Computed values

Cu3AsS4 (P-43m), dilute Ni dopant
functional: r2SCAN meta-GGA
remark: it replaces As; with a chemical potential of -0.7 eV for the replaced atom
solution energy relative to the elemental solute: -1.21 eV